Computed values

According to vdW-DF2, Cu21Si2Ge (space group Immm) (remark: doubtful: it includes the strain energy of another functional's geometry) has an energy of formation of 0.16 eV per atom.